Simulation summary

r²SCAN gives the 24 In atoms in InGaZnO4 in a low-density amorphous state at 4.75 g/cm³ (melt-quench model no. 7, without defects) (remark: such values missed their lab check, which had only other elements; a learned potential made the glass) an average magnitude of the ¹¹⁵In quadrupole coupling constant C_Q over all In atoms of 230 MHz, a mean abs(C_Q) of ¹¹⁵In (17 sites, In–O CN = 5) of 229 MHz and a mean abs(C_Q) of ¹¹⁵In (5 sites, In–O CN = 6) of 184 MHz.
r²SCAN gives the sigma-17 [001] symmetric tilt boundary on (410) in face-centred cubic Ir (remark: this method missed its lab check) a GB energy of 1.995 J/m2 and a ΔV/A of 0.40 Å.
RPBE//r²SCAN+rVV10 predicts that the etch step (*O)3Hf(OH) + HF(g) + H2O(g) → (*O)3HfF + H2O(g) + H2O(g) (HF replacing OH, with H2O as the proton's relay; Hf in place of the reacting Si atom) on OH-terminated SiO2(101) (α-cristobalite, single silanols, 4.9 OH nm⁻²) (simulation box with 1.63 nm² in-plane area) (remark: not checked against measurements) has a ΔE_rxn with reactants and products at infinite separation of -0.66 eV, a ΔE (separated reactants → adsorbed products) of -1.25 eV and an energy change on desorption of both gaseous product molecules of 0.59 eV.
r²SCAN-D4//ωB97X-D3(BJ) gives gaseous GaH2 (name: gallium dihydride) (remark: not checked against measurements) an IE_v of 8.16 eV, an adiabatic ionization potential of 7.16 eV, an electron affinity at the fixed neutral geometry of 0.67 eV, an electron affinity E(optimized neutral) − E(optimized anion) of 1.10 eV and a vertical detachment energy of the anion of 1.45 eV.
rev-vdW-DF2//r²SCAN+rVV10 predicts that N2O adsorption on fluorinated monoclinic HfO2(001), bridging F coverage 7.6 nm⁻² (molecular adsorption, coverage 0.95 nm⁻²) (remark: not checked against measurements; one of several forms of this termination; the surface is metastable, as it has a lower form) has an adsorbate binding energy E_b (more negative = stronger binding) of -0.43 eV.
rev-vdW-DF2 gives molybdenum a nearest-neighbor Mo-Mo distance of 2.727 Å.
r²SCAN gives a Ga atom (neighbours O at 1.86, 1.87, 1.97 and 2.01 Å; H at 1.69 Å; nearest metal Ga at 2.94 Å; 1.69 Å from the defect) at an O vacancy holding one H (charge 0; as H on metal; the missing O was bonded to 3 Ga; nearest metals Ga at 1.6 Å, Ga at 2.0 Å, Ga at 2.1 Å, Ga at 3.3 Å and Ga at 3.4 Å) in glassy Ga2O3 (remark: a learned potential made the glass; this form is never the stable one in HSE06) a s-projected atomic spin population (PAW sphere) of 0.040 electrons, a n_p↑ − n_p↓ within the atomic PAW sphere of 0.044 electrons and a d contribution to the atomic spin moment inside the PAW sphere of 0.008 electrons.
rev-vdW-DF2 predicts that the band of the bend of OH bonded to two Al (one mode per cell) at the reacting site after the step O-MoF5* + H2O → O-MoF4(OH)* + HF (earlier: MoF6 binds at O-H and loses F as HF) on hydroxylated (0001) surface of α-Al2O3 at a bridging OH coverage of 15.3 nm⁻² (computational cell 1.4 nm² in area) (remark: not checked against measurements; the product may have lower forms; less sure, as it couples to atoms that were held) has an infrared intensity I_⊥ (per cell, field perpendicular to the surface plane) of 4.0 km/mol.